Computed values

trigonal Mn<sub>2</sub>GeI<sub>6</sub> [P-31m, #162] by HSEsol (remark: not the ground state) => net magnetic moment μ 1.11 μB/atom
rhombohedral AgCu<sub>8</sub> [R-3, #148], (0001) slab, 6.3 Å thick film by HSE => computed bandgap 0.00 eV
monoclinic In<sub>2</sub>Al<sub>5</sub>GaTe<sub>2</sub>Se<sub>2</sub>S<sub>4</sub> [Cm, #8] by HSE06+D3 => mean bond length at the Te site for 3-fold coordination 2.685 Å, mean bond length at the Se site for 3-fold coordination 2.505 Å
rhombohedral ThOHCl [R-3m, #166] by rVV10 (remark: doubtful) => CBM effective mass 3.69 m_e
tetragonal MnAuZn<sub>2</sub> [I-4m2, #119], (100) slab, 6.0 Å thick film by vdW-DF2 => density of states within about 0.2 eV of the Fermi energy 0.612 states/eV per atom, maximum local spin moment 4.056 Bohr magnetons
monoclinic Mg<sub>2</sub>Zn<sub>3</sub>CdSe<sub>4</sub>Te<sub>2</sub> [Cm, #8] by GGA-PBEsol => volume per atom 26.4 Å^3/atom
monoclinic CuCdAlS<sub>3</sub> [Cm, #8], V<sub>Al</sub><sup>0</sup> center, 36 atoms per supercell, pure elements as reference by r2SCAN+SOC (remark: doubtful: it includes the strain energy of another functional's geometry) => E<sub>f</sub> 4.55 eV
trigonal TaNbW<sub>2</sub>S<sub>8</sub> [P3m1, #156], Li<sub>i</sub><sup>0</sup> center, 36-site supercell by optPBE-vdW => density of states within about 0.4 eV of the Fermi energy 0.464 states/eV per atom
orthorhombic Ta<sub>2</sub>CN [Cmc2<sub>1</sub>, #36], (110) slab, 8.2 Å thick film by HSE (remark: doubtful: it includes the strain energy of another functional's geometry) => specific surface energy 2.89 J/m2
orthorhombic MgNiSi [Pnma, #62], (010) slab, 9.9 Å thick film by HSE => workfunction 4.41 eV
α-RuI<sub>3</sub> [R-3, #148], atomically thin sheet, 5-layer by r2SCAN+rVV10 => workfunction 5.56 eV
cubic Ti<sub>4</sub>Co<sub>7</sub>Ge<sub>6</sub> [Im-3m, #229], Ir<sub>Ge</sub> center, on 1 of 12 sublattice sites by GGA-PBEsol => substitution energy 1.03 eV
orthorhombic ZrNb<sub>2</sub>VN<sub>4</sub> [Pmm2, #25] by r²SCAN => density of states within about 0.4 eV of the Fermi energy 0.389 states/eV per atom
tetragonal SrPd<sub>2</sub>GaSi [P4/nmm, #129], (100) slab, 4.3 Å thick film by LDA (remark: doubtful: it includes the strain energy of another functional's geometry) => specific surface energy 1.10 J/m2
orthorhombic CrIr<sub>3</sub> [Pmmn, #59] by GGA-PBEsol (remark: without LO-TO splitting) => top zone-centre optical mode 268 cm⁻¹
GaO [Imm2], (110) surface, 5.8 Å film by GGA-PBEsol => specific surface energy 1.93 J/m2
tetragonal MgZn<sub>4</sub>Se<sub>5</sub> [I-4, #82], (100) slab, 13.5 Å thick film by HSE => mean nearest-neighbour distance 2.398 Å, geometric slab thickness excluding atomic radii 13.38 Å, shortest interatomic distance 2.257 Å
monoclinic HfVS<sub>2</sub>Se<sub>2</sub> [Cm, #8] by LDA => density of states within about 0.2 eV of the Fermi energy 0.583 states/eV per atom, spin polarisation of the electronic states near the Fermi level 74.57 %, maximum local spin moment 1.014 Bohr magnetons
monoclinic Cd<sub>2</sub>Zn<sub>2</sub>Se<sub>3</sub>Te [Pm, #6], Li<sub>i</sub><sup>0</sup> center, 32-site supercell by r²SCAN => computed largest energy gap near the Fermi level 1.201 eV, computed energy separation between the highest filled and lowest empty states 0.000 eV
orthorhombic GaAlAs<sub>2</sub> [Imm2, #44], (100) slab, 7.4 Å thick film by GGA-PBEsol (remark: doubtful) => density of states within about 0.2 eV of the Fermi energy 0.281 states/eV per atom
CaAg2Ga [R-3m], (10-10) surface, 5.2 Å film by GGA-PBEsol (remark: doubtful) => density of states within about 0.2 eV of the Fermi energy 0.499 states/eV per atom
monoclinic Co<sub>2</sub>AlSi<sub>2</sub> [C2/m, #12] by PET-OMat-S (machine-learned potential) => volume per atom 12.5 Å^3/atom
tetragonal CaMnAsH [P4/nmm, #129], (100) slab, 5.7 Å thick film by GGA-PBEsol => computed bandgap 0.00 eV
orthorhombic Y<sub>3</sub>Zn<sub>2</sub>Al<sub>3</sub> [Cmcm, #63], V<sub>Y</sub><sup>0</sup> center (next to 5 Al, 6 Y and 4 Zn), 48-site supercell by HSE12 => density of states within about 0.4 eV of the Fermi energy 0.410 states/eV per atom